compound	space group	system	functional	remark	surface energy [J/m²]	observed
VW2Si6	I4/mmm	(110) surface, 4.5 Å film	DFT (PBEsol)	-	2.42	-
Ga3AlP3Sb (11-20)	R3m	6.0 Å film	DFT (r2SCAN)	-	0.77	-
LaCoAl (010)	C2/m	6.6 Å film	DFT (PBEsol)	-	1.39	-
AgTeSe4	P2/c	(110) surface, 7.9 Å film	hybrid DFT (HSE06)	doubtful: it includes the strain energy of another functional's geometry	0.01	-
Ca4ZnAl (110)	P4/mmm	13.0 Å film	WC	doubtful: it includes the strain energy of another functional's geometry	0.67	-
Ba4SbTe2Cl (100)	I4/mmm	6.9 Å film	hybrid DFT (HSE06)	-	0.26	-
Ti4MoBi (010)	C2/m	3.4 Å film	hybrid DFT (HSE06)	doubtful: it includes the strain energy of another functional's geometry	1.96	-
La2In	Pnma	(001) surface, 9.8 Å film	SevenNet-0 (machine-learned potential)	-	0.60	-
La2AgGa2 (100)	P4/mbm	14.2 Å film	PET-OMAD-S (machine-learned potential)	-	0.97	-
Ru2O5 (001)	C2/m	9.7 Å film	r²SCAN+SOC	-	0.75	-
Sn4PSe3 (100)	I4/mmm	5.8 Å film	DFT (LDA)	doubtful: it includes the strain energy of another functional's geometry	0.28	-
WCrB2 (110)	I4_1md	4.3 Å film	DFT (r2SCAN)	-	2.79	-
Zr4AuAs (101)	P4/mcc	6.3 Å film	SevenNet-0 (machine-learned potential)	-	1.28	-
Sc5ZrP6 (010)	C2/m	11.1 Å film	PET-OMat-S (machine-learned potential)	-	1.48	-
Y3NiIn2Ga3 (10-10)	P-62m	18.4 Å film	HISS	doubtful: it includes the strain energy of another functional's geometry	1.03	-
Co5Pt6Cu	Cmmm	(010) surface, 5.7 Å film	PET-OMat-S (machine-learned potential)	-	2.26	-
Ti	P6/mmm	(10-11) surface, 6.8 Å film	SG4	doubtful: it includes the strain energy of another functional's geometry	2.26	Ti (phase not stated): mean surface energy = 1.7 J/m² (high temperature, printed temperature unit doubtful)
Ga4BNP4 (010)	Cm	5.4 Å film	MACE-MPA-0 (machine-learned potential)	-	0.60	-
MgZrSb2 (10-10)	P-3m1	7.1 Å film	DFT (r2SCAN)	-	0.81	-
Ca2Sn2AsP (110)	P4mm	5.9 Å film	DFT (r2SCAN)	-	0.46	-
MoSi2-type Au2Al	I4/mmm	(101) surface, 15.6 Å film	EAM (force field)	-	1.12	-
Pd3CuGa2	P4/mmm	(110) surface, 8.9 Å film	DFT (r2SCAN)	-	1.04	-
Au5Cu	P-62m	(10-10) surface, 12.7 Å film	WC	doubtful: it includes the strain energy of another functional's geometry	1.19	-
ZrVS4 (010)	Pc	18.1 Å film	hybrid DFT (HSE06)	doubtful: it includes the strain energy of another functional's geometry	0.85	-
ScZrZn2 (110)	P4/mmm	11.5 Å film	PET-OMAD-S (machine-learned potential)	-	1.51	-
Zr3Ti3Ge2Si	P-62m	(10-10) surface, 6.1 Å film	DFT (r2SCAN)	-	2.28	-
Cd2Hg2ZnS5 (010)	Cm	6.1 Å film	r²SCAN+SOC	doubtful: it includes the strain energy of another functional's geometry	0.41	-
Mg3TiNi4	P4/mmm	(110) surface, 8.4 Å film	PET-OMat-S (machine-learned potential)	-	1.35	-
MgZn3Te4 (11-20)	P3m1	4.3 Å film	DFT (LDA)	doubtful: it includes the strain energy of another functional's geometry	0.37	-
BaLaSi2 (100)	Cmcm	6.8 Å film	DFT (PBEsol)	-	1.03	-
monoclinic aluminum niobate (110)	-	3.6 Å film	PET-OMAD-S (machine-learned potential)	-	0.78	-
AgZn2GaS4 (100)	I-42m	13.7 Å film	hybrid DFT (HSE06)	-	0.70	-